Within r²SCAN, the Sb_Sn defect (site 1 of 4) in Sn₂Si₅ in R3m (1/12 substitution) is found to have a lattice constant a of 4.080 Å, a lattice constant c of 69.98 Å, a mean distance from the doped site to its 4 nearest neighbours of 2.591 Å and a change in volume per atom of -0.186 %.

Within MACE-MPA-0 (machine-learned potential), the Sc_Ca defect in calcium indium oxide (CaIn₂O₄) in I4₁/amd (1/4 substitution) is found to have a substitution energy of -0.65 eV.